Crystal & Case & Functional & Remark & lg(k_des/s⁻¹), molecular desorption, T = 150 °C & lg(k_des/s⁻¹), molecular desorption, T = 250 °C \\
\hline
amorphous SiO2 with 4.1 OH/nm² & tricarbonyl(1,3-cyclohexadiene)ruthenium adsorbed on a full inhibitor layer of trimethoxy(propyl)silane (bound by Si(nPr)(OMe)3 + H* → SiC5H13O2* + CH4O; 2.8 per nm²), simulation cell cross-section 1.45 nm² & transition-state theory on ωB97M-V//r2SCAN+rVV10 & not checked against measurements; one patch of a glass that a learned potential made; the slab has a lower form; with estimated vibrations & 11.5 & 12.8 \\